Within r2SCAN meta-GGA, RuCuZn (space group P4/nmm, #129) (constrained to the RuCuAl lattice) (remark: without LO-TO splitting) is found to have a highest optical phonon frequency at Γ of 283 cm^-1.
Within DFT (PBEsol), HfAg2Au (space group I4/mmm) is found to have a K_0 of 149 GPa.
Ti3TeSe (space group Cmcm, #63) was studied in HSE06+D3(BJ), where its near-Fermi-level density of states (DOS, window half-width ≈ 0.4 eV) equals 0.410 states/eV per atom, its arithmetic mean of the Voigt and Reuss shear moduli equals 55.95 GPa, its Young's modulus (Voigt–Reuss–Hill average) equals 134.6 GPa, its Γ-point frequency of the computational cell's topmost phonon branch equals 339.5 cm^-1, its ΔE_mix vs. I4/mmm Ti3Te2 and I4/mmm Ti3Se2 equals 19.58 meV per atom and its Poisson's ratio from the Hill-averaged bulk and shear moduli equals 0.203.
Within MS0, SrSnF6 (space group P312, #149) is found to have a volume per atom of 17.4 Å³ per atom.
Within HSE12+SOC, MoSi2C3 (space group P63mc, #186) is found to have a computed band gap of 0.00 eV.
Within optB88-vdW, V3Ge2Sn (space group P3m1, #156) (remark: doubtful) is found to have a net spin moment of 0.31 μB per atom.
SrSnAs (space group P21/m, #11) was studied in PBEsol+D3(BJ), where its near-Fermi-level density of states (DOS, window half-width ≈ 0.4 eV) equals 0.427 states/eV per atom.
AgZnNO4 (space group I-4) was studied in MACE-MPA-0 (machine-learned potential) (remark: doubtful: the cell is unstable against strain in DFT), where its K_0 equals 80 GPa.
LaZrB4 (space group P6/mmm, #191) was studied in PET-OMAD-S (machine-learned potential), where its volume per atom equals 11.6 Å³ per atom.
Within r2SCAN meta-GGA, Na3TaS4 (space group I-42m, #121) is found to have a volume per atom of 28.1 Å³ per atom.
Within r2SCAN meta-GGA, ScPtPd2 (space group P4/mmm) (at 5 GPa) is found to have a near-Fermi-level density of states (DOS, window half-width ≈ 0.2 eV) of 0.662 states/eV per atom and a mean carrier speed at the Fermi energy of 3.975 10⁵ m/s.
KZn2BO3Cl2 (space group R32) was studied in DFT-LDA, where its minimum optical phonon frequency ω_min at the Γ point (imaginary modes negative) equals 45.73 cm^-1.
TeAsCl (space group P63mc, #186) ([1-100] axis strained uniaxially by -1.2%) was studied in HSE06+D3, where its average strain perpendicular to the loading direction equals 0.355 %.
Pt2CuGa (space group Fmmm) was studied in r2SCAN meta-GGA, where its computed band gap equals 0.00 eV.
Zr2P2O (space group C2/m, #12) was studied in DFT (PBEsol), where its near-Fermi-level density of states (DOS, window half-width ≈ 0.2 eV) equals 0.176 states/eV per atom, its arithmetic mean of the Voigt and Reuss shear moduli equals 55.42 GPa, its Young's modulus (Voigt–Reuss–Hill average) equals 138.4 GPa, its Poisson's ratio from the Hill-averaged bulk and shear moduli equals 0.249, its longitudinal wave velocity of the polycrystalline aggregate equals 5.887 km s⁻¹ and its transverse sound velocity v_t of the polycrystalline aggregate equals 3.405 km s⁻¹.
Within HSE06 hybrid DFT, Cs4BeAs2 (space group R-3m, #166) (remark: without LO-TO splitting) is found to have a highest optical phonon frequency at Γ of 772 cm^-1.